We ran HSE06 on an added C atom (bonded to 2 O at 1.20 to 1.37 Å and 1 Si at 1.91 Å; 3.9 Å into the amorphous SiO2 from the interface) at interstitial C (charge +2; 3.9 Å into the amorphous SiO2 from the interface) in a stack of SiO2 on 4H-SiC(11-20) (remark: one small model of the interface; includes a wider rearrangement of the stack; not converged with the cell's size) and found that its ground-state IAO charge of C is 0.26 e.